Simulation summary

CuSO$_{4}$ (space group #216) was studied in r²SCAN, where its density of states within about 0.2 eV of the Fermi energy equals 0.869 states/eV per atom, its spin polarization ratio near the Fermi energy equals -99.99 % and its largest local magnetic moment (spin contribution) equals 0.655 μB. Measurements on CuSO4 (Pnma) find an ordered moment of 0.83 μB (for Cu, 4.2 K).